Computed values

Compound & System & Method & Remark & Energy of the proposed path's top relative to the gas-phase reactant [eV] \\
\hline
MoOCl$_4$* → MoOCl$_3$* + Cl* on Si-terminated Mo$_3$Si(110) with 8.9 Si/nm² preadsorbed & surface cell area 1.35 nm² & optB88-vdW//rev-vdW-DF2 & the same calculation in rev-vdW-DF2 missed its lab check on clean surfaces' barriers; no saddle, as the path falls straight to the products; the top lies below the separated reactants or products & -2.25 \\
reaction Al(CH3CH(CH2)CH3)3* → Al(CH3CH(CH2)CH3)2* + CH3CH(CH2)CH3* on Al/Sc-terminated Al3Sc(111) precovered with 15.3 Al per nm² & surface cell area 2.03 nm² & rev-vdW-DF2 & this method missed its lab check on clean surfaces' barriers; the surface itself rearranges; the layer rearranges into a higher form than its reference, and a lower one may exist; no saddle, as the path falls straight to the products; the top lies below the separated reactants or products & -1.34 \\
bond scission of adsorbed SiH$_2$Cl$_2$ that gives SiH$_2$Cl* and Cl* on rhodium (100) & - & RPBE//rev-vdW-DF2 & it probably has a faster way to split; no saddle was found on the path; a reactant or product has no intact minimum; further bonds break past the saddle & 0.39 \\
reaction Al(CH3)2Cl* → Al(CH3)2* + Cl* on Al-terminated γ-TiAl(110) precovered with 3.7 CH3CH(CH3)O per nm² & surface cell area 1.37 nm² & rev-vdW-DF2 & this method missed its lab check on clean surfaces' barriers; the layer rearranges into a higher form than its reference, and a lower one may exist; the search may have missed a lower arrangement of the layer; any barrier to entering the layer is left out; no saddle, as the path falls straight to the products & -0.25 \\
bond scission Si$_3$H$_8$* → SiH$_3$SiH$_2$SiH$_2$* + H* on Ni/Si-terminated NiSi(111) bearing 1.9 coadsorbed dimethylaminopropoxide (dmap) per nm² & 1.54 nm² cell, dmap: 1-dimethylamino-2-propoxide & r²SCAN+rVV10//rev-vdW-DF2 & the same calculation in rev-vdW-DF2 missed its lab check on clean surfaces' barriers; the layer has a lower arrangement that the search missed; getting through the layer probably has a higher barrier; no saddle, as the path falls straight to the products; the top lies below the separated reactants or products & -0.60 \\